Computed values

1. α-cristobalite SiO2(101) surface with 4.9 single silanol groups/nm², reaction O-H* + Si(OMe)4 → O-Si(OMe)3* + MeOH (first ligand exchange), 1.63 nm² cell: HSE06-D3(BJ)//r2SCAN+rVV10 with a ωB97M-V cluster correction (remark: not checked against measurements) E(pre-reaction complex) − E(surface) − E(gas-phase reactant) -1.14 eV, E_rxn (non-interacting reactants to non-interacting products) -0.77 eV, relative energy of the adsorbed product state before desorption (separated reactants = 0) -1.02 eV, desorption energy of the gas-phase product 0.25 eV